W₂Mg₂YHoLi₂N₈ (P1) by DFT (r2SCAN) (remark: 4f moments left out) -> net spin moment 0.00 μ_B/atom
In₂RhCa(010) surface (Cmcm) by DFT (r2SCAN) -> γ_surf 0.79 J/m²
MgSi₁₆O₃₂ (P2/m) by AMSET (on r2SCAN's bands) -> photodiode electron mobility μn 15.7 cm²/Vs, μh (photodiode) 0.2 cm²/Vs
WMgCaBaN₄ (P2₁/m) by DFT (r2SCAN) -> crystallographic density Dx 5.91 g/cm^3, cohesive energy Ec 5.26 eV/atom
V₂FeMgO₇ (Cc), temperature: 300 by r2SCAN+U -> four-phonon contribution to the total scattering rate of heat-carrying phonons at room temperature (BTE, r2SCAN+U) 28.9 %, phonon mean free path at 50% cumulative lattice thermal conductivity at room temperature (BTE, r2SCAN+U) 21.4 nm
Zn₃Ta (Pm-3m) by G0W0 from r2SCAN -> hot-electron lifetime at 2 eV (G0W0) 12.0 fs, single-shot GW inelastic MFP of excited electrons at 2 eV 6.1 nm, single-shot GW inelastic MFP of excited electrons at 5 eV 1.5 nm, G0W0 hole lifetime at 2 eV 4.4 fs, hole λ_inel (2 eV, G₀W₀) 3.2 nm
ThMgDy₃S₇ (Cm) by DFT (PBEsol) -> modulus of rigidity (G) 38 GPa, tensile modulus 100 GPa
VCuLi₂Se₂S₂ (Pmm2) by DFT (r2SCAN) -> E_f -1.00 eV/atom